Computed values

| crystal | space group | case | functional | remark | result | experiment |
|---|---|---|---|---|---|---|
| tetragonal Au5Al3 | P4/mmm, No. 123 | - | PET-OMat-S (machine-learned potential) | - | volume 16.7 Å³/atom | - |
| HgSn4S5 | R-3m | on the lattice of PbSn4S5 | HSE06 hybrid DFT | doubtful | computed band gap 0.34 eV | - |
| rhombohedral MgSc2Se | R-3m, No. 166 | - | HSE12s | - | computed band gap 0.00 eV | - |
| monoclinic ordered Ge0.25Si0.75 | P2/m, No. 10 | -1.5% equibiaxial strain in (010) | Tersoff (force field) | - | volume 20.2 Å³/atom | - |
| triclinic Al2Ti4O11 | P-1, No. 2 | - | SevenNet-l3i5+D3(BJ) (machine-learned potential) | - | shear modulus (Hill average) 16.11 GPa; Young's modulus (Hill average) 38.78 GPa; Poisson's ratio (Hill average) 0.204 | - |
| SnGe2SiTe8 | P-4 | - | HISS | doubtful: it relaxed to a cell whose proportions differ from the given one's by over 8% | mean electron mass 0.50 m_e | - |
| scheelite-type ZrSiO4 | - | - | DFT (PBEsol) | - | elastic constant C44 94.68 GPa; highest zone-centre vibration of the computed cell 875.0 cm⁻¹; Poisson's ratio (Hill average) 0.304; longitudinal speed of sound in a polycrystal 8.678 km/s; transverse speed of sound in a polycrystal 4.608 km/s; elastic Debye temperature 716.6 K | ZrSiO4 (phase not stated): Poisson's ratio 0.25 (298 K); ZrSiO4 (zircon, I41/amd): Debye temperature 725 K (from elastic constants); ZrSiO4 (zircon, metamict): longitudinal speed of sound 8.308 km/s (single crystal, 298 K, metamict (radiation-damaged), Hill average from single-crystal elastic constants, ultrasonic pulse), transverse speed of sound 4.479 km/s (single crystal, 298 K, metamict (radiation-damaged), Hill average from single-crystal elastic constants, ultrasonic pulse) |
| tetragonal YTi2TaO8 | I-4m2, No. 119 | - | r2SCAN meta-GGA | - | hole mass (harmonic mean over directions) 4.986 m_e | - |
| trigonal CoPdCu2In | P3m1, No. 156 | - | AM05 | not the ground state | density of states within about 0.2 eV of the Fermi level 1.242 states/eV per atom; spin polarisation near the Fermi level -68.73 %; largest spin moment on one atom 1.542 μB | - |
| cubic ordered Mg0.25Cd0.75S | P-43m, No. 215 | - | LAK | - | volume 25.5 Å³/atom | - |
| tetragonal CdIn2GeN4 | I-42m, No. 121 | - | PET-MAD-S 1.6+D3(BJ) (machine-learned potential) | - | volume 14.2 Å³/atom | - |
| tetragonal YRuIrGa2 | I-4m2, No. 119 | - | PET-OMat-S (machine-learned potential) | - | bulk modulus 127 GPa | - |
| tetragonal ordered ScTiSi0.75Ge0.25 | I4mm, No. 107 | - | PET-OMat-S (machine-learned potential) | - | volume 18.3 Å³/atom | - |
| HfS3 | P21/m | +4.5% uniaxial strain along [010], other dimensions held | r²SCAN+D3(BJ) | without LO-TO splitting | top optical phonon 536 cm-1 | unstrained HfS3 (ZrSe3 type, P21/m): highest zone-centre phonon 525 cm⁻¹ (Bu mode, S-S pair stretch, infrared transmission) |
| tetragonal Fr2AsCl5 | I4mm, No. 107 | (001)-plane biaxial strain: +1.5%, cell clamped out of plane | r2SCAN meta-GGA | - | static permittivity 6.9 | - |
| rhombohedral ordered InAs0.8Sb0.2 | R3m, No. 160 | +1.5% [11-20] uniaxial strain | PET-MAD-S 1.6 (machine-learned potential) | - | lowest optical phonon at the zone centre (negative if imaginary) 28.69 cm⁻¹ | - |